Calculated properties

According to DD-RSH-CAM, Si incorporated on the O sublattice (Si(O)) in ordered Hf0.5Zr0.5O2 in P-1 (at the 2i position of the ordered alloy, a site surrounded by 1 Hf, 2 Zr and 1 O atoms at 2.20 Å on average) (remark: this charge state isn't settled) has a closest silicon–hafnium distance, charge state -4 of 2.43 Å and an off-centre displacement of the Si atom at charge -4 of 1.31 Å.